Calculated properties

We ran PBE+D3(BJ) on a 2D form of 1T-TaS$_2$ (space group P$\bar{3}$m1) (1-layer-thick film) and found that its average nearest-neighbor distance is 2.471 Å, its vertical distance between the top and bottom atoms is 3.086 Å and its unit-cell parameter a is 3.343 Å.

When the (010) ordered Mg$_{0.25}$Zn$_{0.75}$S$_{0.75}$Se$_{0.25}$ surface (space group Cm) (film 3.9 angstroms in thickness) is calculated with PBEsol, the average nearest-neighbor distance is 2.277 Å, the separation of the film's two opposite outermost atomic planes is 2.775 Å and the shortest interatomic contact is 2.236 Å.

We ran PBE+D3(BJ) on a 2D form of TaAsCl (space group R3m) (number of layers: 2) and found that its average nearest-neighbor distance is 2.588 Å, its vertical distance between the top and bottom atoms is 10.80 Å and its average layer spacing d$_{avg}$ is 6.964 Å.

We ran PBEsol on the (110) surface of ScInN2 (space group P4/mmm) (9.1 Å film) and found that its average nearest-neighbor distance is 2.211 Å, its separation of the film's two opposite outermost atomic planes is 6.929 Å and its shortest interatomic contact is 2.140 Å.

We ran PBEsol on the (110) surface of galena (PbS) (space group Fm-3m) (16.7 Å film) and found that its average nearest-neighbor distance is 2.790 Å, its separation of the film's two opposite outermost atomic planes is 14.55 Å and its shortest interatomic contact is 2.755 Å.

When CsKNO8I (space group I-4m2) is calculated with PBE (remark: doubtful), the average nearest-neighbor distance is 1.832 Å and the avg. distance from Cs to its 4 NNs is 3.250 Å.

When the (100) face of palladium nickel germanide PdNiGe (space group P4/nmm) (film 9.1 angstroms in thickness) is calculated with PBE, the average nearest-neighbor distance is 2.410 Å, the separation of the film's two opposite outermost atomic planes is 7.366 Å and the shortest interatomic contact is 2.349 Å.

When the (001) beta-NiAs$_2$ surface (film 3.6 angstroms in thickness) is calculated with r²SCAN, the average nearest-neighbor distance is 2.269 Å, the separation of the film's two opposite outermost atomic planes is 2.182 Å and the shortest interatomic contact is 2.269 Å.

When the (010) surface of CoFe (space group Cmmm) (8.0 Å film) is calculated with PBEsol, the average nearest-neighbor distance is 2.387 Å, the separation of the film's two opposite outermost atomic planes is 6.127 Å and the shortest interatomic contact is 2.351 Å.

We ran PBEsol on the (110) surface of BaSrO2 (space group P4/mmm) (10.7 Å film) and found that its average nearest-neighbor distance is 2.531 Å, its separation of the film's two opposite outermost atomic planes is 8.262 Å and its shortest interatomic contact is 2.409 Å.

We ran PBEsol on the (001) face of titanium tin antimonide Ti$_3$Sn$_2$Sb$_2$ (space group C2/m) (film 10.7 angstroms in thickness) and found that its average nearest-neighbor distance is 2.736 Å, its separation of the film's two opposite outermost atomic planes is 9.482 Å and its shortest interatomic contact is 2.706 Å.

When the (010) intermetallic MoMn surface (space group Cmmm) (film 10.6 angstroms in thickness) is calculated with PBEsol (remark: doubtful), the average nearest-neighbor distance is 2.526 Å, the separation of the film's two opposite outermost atomic planes is 8.493 Å and the shortest interatomic contact is 2.493 Å.

We ran PBE on the (110) ordered Mg$_{0.5}$Hg$_{0.5}$S surface (space group P4/mmm) (film 16.3 angstroms in thickness) and found that its average nearest-neighbor distance is 2.651 Å, its separation of the film's two opposite outermost atomic planes is 13.91 Å and its shortest interatomic contact is 2.518 Å.

We ran PBEsol on the (11$\bar{2}$0) face of strontium platinum silver arsenide Sr$_2$PtAgAs$_2$ (space group P$\bar{6}$m2) (film 6.5 angstroms in thickness) and found that its average nearest-neighbor distance is 2.669 Å, its separation of the film's two opposite outermost atomic planes is 4.845 Å and its shortest interatomic contact is 2.408 Å.

We ran PBEsol on a (100) film of GeSiN2O (about 10 Å thick (on the ordered crystal's own axes), with As for the outermost N) and found that its average nearest-neighbor distance is 1.749 Å, its vertical distance between the top and bottom atoms is 9.852 Å and its shortest interatomic distance between a substituted site and the remainder of the film is 2.237 Å.

When the (100) surface of RuCo6 (space group C2/m) (7.8 Å film) is calculated with PBEsol, the average nearest-neighbor distance is 2.402 Å, the separation of the film's two opposite outermost atomic planes is 7.045 Å and the shortest interatomic contact is 2.376 Å.

We ran PBE on a (111)-oriented slab of intermetallic Ag$_3$Au (about 7 Å thick, with cadmium in place of the outermost silver) and found that its average nearest-neighbor distance is 2.927 Å, its vertical distance between the top and bottom atoms is 5.275 Å and its shortest interatomic distance between a substituted site and the remainder of the film is 2.935 Å.

When the (001) face of thorium ruthenium boride ThRu$_2$B$_2$ (space group Fddd) (film 7.5 angstroms in thickness) is calculated with r²SCAN, the average nearest-neighbor distance is 2.185 Å, the separation of the film's two opposite outermost atomic planes is 6.868 Å and the shortest interatomic contact is 1.975 Å.

We ran PBE on the (11$\bar{2}$0) θ-TaN surface (film 4.4 angstroms in thickness) and found that its average nearest-neighbor distance is 2.118 Å, its separation of the film's two opposite outermost atomic planes is 2.787 Å and its shortest interatomic contact is 2.072 Å.

We ran PBEsol on the (010) face of cesium chromium chloride CsCrCl$_3$ (space group C2/m) (film 14.2 angstroms in thickness) (remark: not the ground state) and found that its average nearest-neighbor distance is 2.583 Å, its separation of the film's two opposite outermost atomic planes is 13.77 Å and its shortest interatomic contact is 2.346 Å.

When the (10-10) surface of ZrN (space group P63/mmc) (10.9 Å film) is calculated with LDA, the average nearest-neighbor distance is 2.213 Å, the separation of the film's two opposite outermost atomic planes is 9.531 Å and the shortest interatomic contact is 2.170 Å.

We ran PBEsol on the (100) face of palladium sulfide Pd$_4$S (space group P$\bar{4}$2$_1$c) (film 10.2 angstroms in thickness) and found that its average nearest-neighbor distance is 2.293 Å, its separation of the film's two opposite outermost atomic planes is 9.050 Å and its shortest interatomic contact is 2.240 Å.

When a (11-20) film of LiInS2 (about 8 Å thick (on the ordered crystal's own axes), with Se for the outermost S) is calculated with PBEsol, the average nearest-neighbor distance is 2.477 Å, the vertical distance between the top and bottom atoms is 6.760 Å and the shortest interatomic distance between a substituted site and the remainder of the film is 2.520 Å.

We ran PBEsol on the (10-10) surface of LaPd2In (space group P63/mmc) (8.0 Å film) and found that its average nearest-neighbor distance is 2.750 Å, its separation of the film's two opposite outermost atomic planes is 6.181 Å and its shortest interatomic contact is 2.663 Å.

When the (111) L12 AuPd$_3$ surface (film 6.8 angstroms in thickness) is calculated with PBEsol, the average nearest-neighbor distance is 2.762 Å, the separation of the film's two opposite outermost atomic planes is 4.677 Å and the shortest interatomic contact is 2.759 Å.

When the (10$\bar{1}$0) hexagonal close-packed Zr surface (film 16.5 angstroms in thickness) is calculated with PBEsol, the average nearest-neighbor distance is 3.101 Å, the separation of the film's two opposite outermost atomic planes is 14.48 Å and the shortest interatomic contact is 3.056 Å.

When the (110) face of cobalt nickel silicide CoNiSi$_2$ (space group Pmm2) (film 8.6 angstroms in thickness) is calculated with PBEsol, the average nearest-neighbor distance is 2.287 Å, the separation of the film's two opposite outermost atomic planes is 6.635 Å and the shortest interatomic contact is 2.224 Å.

When the (10$\bar{1}$0) face of titanium molybdenum nitride TiMoN$_2$ (space group P$\bar{3}$m1) (film 9.8 angstroms in thickness) is calculated with PBEsol, the average nearest-neighbor distance is 2.076 Å, the separation of the film's two opposite outermost atomic planes is 8.601 Å and the shortest interatomic contact is 1.970 Å.

When the (10$\bar{1}$0) PbSi$_5$C$_6$ surface (space group P31m) (film 14.4 angstroms in thickness) is calculated with PBE, the average nearest-neighbor distance is 1.886 Å, the separation of the film's two opposite outermost atomic planes is 13.42 Å and the shortest interatomic contact is 1.766 Å.

We ran PBE on the (100) ordered Zr$_{0.5}$Ti$_{0.5}$O$_2$ surface (space group I$\bar{4}$m2) (film 7.8 angstroms in thickness) and found that its average nearest-neighbor distance is 1.917 Å, its separation of the film's two opposite outermost atomic planes is 6.622 Å and its shortest interatomic contact is 1.781 Å.

When the (110) intermetallic Zr$_2$PdZn surface (space group P4/mmm) (film 4.8 angstroms in thickness) is calculated with PBEsol, the average nearest-neighbor distance is 2.806 Å, the separation of the film's two opposite outermost atomic planes is 2.967 Å and the shortest interatomic contact is 2.772 Å.

When the (001) surface of HfGeO4 (space group P2/c) (7.4 Å film) is calculated with PBEsol, the average nearest-neighbor distance is 1.916 Å, the separation of the film's two opposite outermost atomic planes is 5.792 Å and the shortest interatomic contact is 1.864 Å.